First-principles data

underdense amorphous InGaZnO₄ of density 5.53 g/cm³, Ga atom (bonded to 5 O; 3.78 Å from the defect) at interstitial H (charge -1; as H on metal; nearest metals In at 1.9 Å, In at 2.3 Å, Ga at 3.2 Å, In at 3.2 Å and In at 3.3 Å)
functional: r²SCAN
remark: not checked against measurements; a learned potential made the glass; usually not the lowest form at this charge; without the cell's charged background, about 0.2 eV higher per unit of positive charge; with the core hole its sign may differ
initial-state contribution to the Ga 1s binding energy shift from the average over Ga atoms in the defect-free film: -0.43 eV
initial-state chemical shift of the Ga 1s XPS binding energy from the same atom's defect-free value: 0.04 eV

wurtzite gallium nitride, N-site Sb (Sb_N), charge +1, spin 1/2, about C1 symmetry, nucleus: Ga with 3 N at 1.93 Å and 1 Sb at 2.40 Å, 2.4 Å from the atom with the most spin
functional: PBEsol on HSE06 geometries
⁶⁹Ga nuclear quadrupole coupling eQV_zz/h: 17.2 MHz
spin density integrated over the atom's Voronoi cell: 0.002 electrons

monoclinic hafnium oxide [P2₁/c, #14], Hf-site Sn (Sn_Hf), charge -1, spin 1/2, about C1 symmetry, nucleus: O with 3 Hf at 2.09 to 2.21 Å and 1 Sn at 2.36 Å, 2.36 Å from the atom with the most spin
functional: PBEsol on HSE06 geometries
remark: this charge is never the stable one
isotropic ¹⁷O hyperfine constant A_iso: -52.0 MHz
axial component of the ¹⁷O hyperfine tensor, (A∥ − A_iso)/2: -5.64 MHz
nuclear quadrupole coupling constant of ¹⁷O: -1.50 MHz
spin density integrated over the atom's Voronoi cell: 0.054 electrons

the reaction MoF5* + BH2* → MoF4* + BH2F* on Mo(110) precovered with 23.2 B per nm², 1.12 nm² cell
functional: rev-vdW-DF2
remark: this method puts whole depositions too far uphill; a ligand has nearly left the adsorbed molecule; an adsorbed state may be short-lived; a bond is so stretched that an adsorbate may be little more than its pieces
ΔEr (each adsorbed species calculated separately): -1.22 eV